## ZnGa3ON3 (space group P1, triclinic)
HSE06 results
theoretical minimum vertical gap between the valence and conduction bands: 2.61 eV
theoretical band gap with SOC: 2.61 eV

## Sr3Ge2O7 (space group I4/mmm, tetragonal)
r2SCAN results
elastic tensor component C11: 265 GPa
elastic tensor component C12: 88.3 GPa
elastic tensor component C13: 97.9 GPa
elastic tensor component C33: 273 GPa
elastic tensor component C44: 91.4 GPa
elastic tensor component C66: 128 GPa